First-principles data

With HSE06, we obtain for H6Na2Si [Fm-3m] a calculated least direct gap of 3.02 eV.
In the lab, MnV2O6 (C2/m) shows a formation enthalpy of -477.9 kcal/mol (298 K, calorimetry). Calculations on brannerite-type MnV2O6 [C2/m] with r2SCAN+U yield an energy of formation of -2.33 eV/atom.